DFT results

rhombohedral Ag₃NSeO₃ in R3c, N 1s core level by DFT-HSE06 => binding energy with respect to the top of the valence band 395.78 eV